Computed values

Cl-covered Si(110), reaction SiH4(g) + Cl* → SiH3* + HCl(g) (exchange with a surface group; the two bonds swap partners) at a surface Si atom, 1.25 nm² cell by HSE06-D3(BJ)//r2SCAN+rVV10 (remark: not checked against measurements; includes the strain of a crowded layer) => adsorption energy before reaction, E(adsorbed) − E(separated) -0.20 eV, ΔE<sub>rxn</sub> from the separated reactants to the separated products 0.58 eV, energy of the adsorbed products relative to the separated reactants, before desorption 0.37 eV, desorption energy of the gaseous product 0.21 eV
(101) surface of α-cristobalite SiO<sub>2</sub> with a single-silanol density of 4.9 nm⁻², etch step (*O)2SiF2 + H2(g) → (*O)SiHF2 + *OH (H2 breaking the Si-O back bond; once the site has reacted with 1 HF), 1.63 nm² cell by HSE06-D3(BJ)//r2SCAN+rVV10 (remark: not checked against measurements) => E<sub>ads</sub> = E(surface + reactant) − E(surface) − E(reactant) -0.11 eV, reaction energy from separated reactants to product 0.85 eV
Ge(100)-(2×1) slab fully Cl-capped at the dimers, one Cl per dimer atom, etch step Cl2(g) → Cl (on its neighbour Ge) + Cl (on the site's own Ge), with the surface's Ge-Ge (the named bond) parted (the first reaction of Cl2 near the Ge-Ge back bond of (*Ge)2GeCl2; once the site has reacted with 1 Cl2), 1.28 nm² cell by rev-vdW-DF2//r2SCAN+rVV10 (remark: not checked against measurements; includes the strain of a crowded layer) => E<sub>ads</sub> of the reactant prior to reaction (more negative = stronger binding) -0.19 eV, reaction energy from the separated reactants to the product -2.01 eV
otherwise H-covered Si(001)-2×1, reaction GeCl4(g) → GeCl3* + Cl* (dissociative adsorption; GeCl3 goes to the Si atom and Cl to the Ge atom) at neighbouring atoms of two dimers in one row (bare Si and bare Ge), 2.36 nm² cell by RPBE//r2SCAN+rVV10 (remark: not checked against measurements) => adsorption energy before reaction, E(adsorbed) − E(separated) 0.22 eV, reaction energy relative to the separated reactants -1.87 eV, energy change from the separated reactants to the product, at the best site located -2.20 eV
β-Si<sub>3</sub>N<sub>4</sub>(0001) with 6.0 × 10¹⁴ NH<sub>2</sub>/cm² and 6.0 × 10¹⁴ NH/cm², etch step (*N)2(*NH)SiBr + H2O(g) → (*N)2SiBr(OH)···*NH2 (H2O adding across the Si-N back bond (to *NH)), 1.50 nm² cell by r2SCAN+rVV10 (remark: not checked against measurements) => E<sub>ads</sub> = E(surface + reactant) − E(surface) − E(reactant) -0.55 eV
fluorinated wurtzite ZnO(10-10) with 11.9 F/nm², ligand transfer F* + SOCl2 → Cl* + SOFCl, which hands Cl to a top Zn atom (originally bonded to 4 F and 1 O), 1.34 nm² cell by HSE06-D3(BJ)//r2SCAN+rVV10 (remark: not checked against measurements; the surface is metastable, as it has a lower form) => E<sub>ads</sub> of the reactant prior to reaction (more negative = stronger binding) -0.49 eV, ΔE from separated reactants to adsorbed products, prior to desorption -0.23 eV, ΔE<sub>r</sub> between separated reactants and separated products, surface in its lowest-lying structure found -0.72 eV
bare GaAs(001)-c(4×4) (β structure), reaction H2O(g) → OH* + H* (dissociative adsorption) at the two atoms of one dimer (bare As and bare As), the dimer is the middle one of its block, 1.28 nm² cell by RPBE//r2SCAN+rVV10 (remark: not checked against measurements) => adsorption energy before reaction, E(adsorbed) − E(separated) 0.02 eV, reaction energy relative to the separated reactants 1.62 eV
otherwise H-terminated GaN(0001) with one Al atom substituted at the nearest equivalent top-layer site not bonded to the reaction site, reaction NH3(g) + CH3* → NH2* + CH4(g) (exchange with a surface group; the molecule's H atom bonds to the surface group's C atom, and the rest of the molecule stays on the surface) at a surface Ga atom, H on three top atoms in four, a neighbouring Ga bears H, 1.05 nm² cell by RPBE//r2SCAN+rVV10 (remark: not checked against measurements) => adsorption energy before reaction, E(adsorbed) − E(separated) -1.19 eV, ΔE<sub>rxn</sub> from the separated reactants to the separated products -0.69 eV, energy of the adsorbed products relative to the separated reactants, before desorption -0.03 eV